Computed values

## Al2ZnCu5 (space group I4/mmm, #139)
r2SCAN meta-GGA results
modulus of the aluminum nuclear quadrupole coupling e²Qq/h: 1.51 MHz
Al NQR frequency ν_NQR (highest line): 0.453 MHz

## Pt9ZrSb2 (space group P4/mmm, #123)
r2SCAN meta-GGA results
modulus of the antimony nuclear quadrupole coupling e²Qq/h: 22.3 MHz
Sb NQR frequency ν_NQR (highest line): 6.68 MHz

## Th2BeBaN4 (space group Cmcm, #63)
r2SCAN meta-GGA results
modulus of the beryllium nuclear quadrupole coupling e²Qq/h: 1.21 MHz
Be NQR frequency ν_NQR (highest line): 0.612 MHz
electric field gradient Vzz at Th: 17.1 ×10²¹ V/m²
Th quadrupolar asymmetry parameter ηQ: 0.14
modulus of the thorium nuclear quadrupole coupling e²Qq/h: 1288 MHz
Th NQR frequency ν_NQR (highest line): 385 MHz

## ZnBaS2 (space group Pnma, #62)
r2SCAN+rVV10 results
modulus of the zinc nuclear quadrupole coupling e²Qq/h: 6.10 MHz
Zn NQR frequency ν_NQR (highest line): 1.61 MHz

## ULiRbSe3 (space group Cmcm, #63)
r2SCAN+rVV10 results
modulus of the lithium nuclear quadrupole coupling e²Qq/h: 0.043 MHz
Li NQR frequency ν_NQR (highest line): 0.025 MHz

## NiMnP2O7 (space group C2)
r2SCAN+U results
modulus of the manganese nuclear quadrupole coupling e²Qq/h: 56.9 MHz
Mn NQR frequency ν_NQR (highest line): 16.9 MHz
electric field gradient Vzz at P: 6.30 ×10²¹ V/m²
P quadrupolar asymmetry parameter ηQ: 0.10

## Zr5Hf2Sc2 (space group C2/m, #12)
r2SCAN meta-GGA results
modulus of the hafnium nuclear quadrupole coupling e²Qq/h: 436 MHz
Hf NQR frequency ν_NQR (highest line): 87.6 MHz

## SrNi4Sb2 (space group R-3m)
r2SCAN meta-GGA results
modulus of the antimony nuclear quadrupole coupling e²Qq/h: 123 MHz
Sb NQR frequency ν_NQR (highest line): 36.9 MHz